Calculated properties

DFT-r2SCAN predicts that Si4GeC3 (No. 215) (+2% uniaxial deformation along [111], cell otherwise fixed) (remark: doubtful) has a D(E) averaged from about 0.2 eV below to about 0.2 eV above EF of 0.081 states/eV per atom.
DFT-PBE gives Na2CrO2 (No. 71) a D(E) averaged from about 0.2 eV below to about 0.2 eV above EF of 0.585 states/eV per atom, a spin polarisation near the Fermi level of 77.22 % and a maximum spin magnetic moment on a single atom of 2.882 Bohr magnetons.
DFT-PBEsol predicts that Zr4MoC5 (R-3m) has a D(E) averaged from about 0.2 eV below to about 0.2 eV above EF of 0.249 states/eV per atom.
DFT-PBE gives ordered Hf0.75Ti0.25N (No. 166) (under biaxial strain of +2% in the (0001) plane) a D(E) averaged from about 0.2 eV below to about 0.2 eV above EF of 0.323 states/eV per atom.
DFT-r2SCAN predicts that CsAgF3 perovskite (No. 140) has a D(E) averaged from about 0.2 eV below to about 0.2 eV above EF of 0.213 states/eV per atom.
rVV10 gives ordered Zr0.4Ti0.6N (No. 12) a D(E) averaged from about 0.2 eV below to about 0.2 eV above EF of 0.423 states/eV per atom.
DFT-PBEsol gives SnCu3O4 (No. 156) a D(E) averaged from about 0.2 eV below to about 0.2 eV above EF of 0.877 states/eV per atom.
DFT-PBEsol gives AlB2-type ScB2 (No. 191) a D(E) averaged from about 0.2 eV below to about 0.2 eV above EF of 0.307 states/eV per atom and an average Fermi velocity of 6.063 10⁵ m/s.
LAK predicts that CuSbF4 (Cmmm) (at 12 GPa) (remark: doubtful) has a D(E) averaged from about 0.2 eV below to about 0.2 eV above EF of 0.437 states/eV per atom.
DFT (LDA) gives BaHg2CTe (P3m1) a D(E) averaged from about 0.2 eV below to about 0.2 eV above EF of 0.043 states/eV per atom.
r²SCAN+rVV10 gives Ru5Rh (No. 12) a D(E) averaged from about 0.2 eV below to about 0.2 eV above EF of 1.020 states/eV per atom.
DFT (LDA) predicts that Mn2Cu3 (No. 12) (under biaxial strain of +2% in the (001) plane) has a D(E) averaged from about 0.2 eV below to about 0.2 eV above EF of 0.780 states/eV per atom, a spin polarisation near the Fermi level of -18.71 % and a maximum spin magnetic moment on a single atom of 3.030 Bohr magnetons.